When a single WS2 sheet placed on a single polar sheet of CuInP2Se6 (cells: 2×2 on 1×1, strained to fit: polar layer, polar-layer dipole: away from WS2, contact side: Cu-free) is calculated with HSE06-D3(BJ) on r2SCAN+rVV10 geometries (remark: not checked against measurements), the electrostatic potential step ΔV (upper minus lower vacuum) is -0.381 V.